Computed values

1. adsorbed CH$_{2}$CN(CH$_{2}$)CH$_{2}$ on Si-terminated NiSi$_{2}$(111): optB88-vdW//rev-vdW-DF2 (remark: the same calculation in rev-vdW-DF2 missed its lab check) formation energy (against CH4(g), NH3(g) and H2(g)) 4.33 eV
2. CCCHCHCCC adsorbed on the Ru (0001) facet: rev-vdW-DF2 (remark: this method missed its lab check) formation energy (against CH4(g) and H2(g)) 8.11 eV
3. BO adsorbed on the Ir (211) facet: r²SCAN+rVV10//rev-vdW-DF2 (remark: the same calculation in rev-vdW-DF2 missed its lab check) formation energy (against BH3(g), H2O(g) and H2(g)) -2.83 eV
4. CNH/HfSi(210) (Si termination, lattice parameters b < c < a): rev-vdW-DF2 (remark: this method missed its lab check) formation energy (against CH4(g), NH3(g) and H2(g)) 1.57 eV